DFT results

Hf2GeSi3 (Amm2), (104) surface by r²SCAN => surface energy 1.47 J/m^2
BiGaCl4 (P-4, tetragonal) by r²SCAN => formation energy from the elements -1.12 eV per atom
YGaS2 (R-3m, rhombohedral) by r²SCAN => shear modulus 29 GPa, Young's modulus of elasticity 71 GPa
KPt4 (P63/mmc) by r²SCAN => V/N 28.0 Å³/atom